DFT results

| crystal | space group | functional | remark | energy relative to the composition-weighted average of Ga2TeS and Ga2TeSe in their P2/m forms [meV per atom] |
|---|---|---|---|---|
| Ga4Te2SeS | Pm | HSE12 | doubtful: it includes the strain energy of another functional's geometry | 3.107 |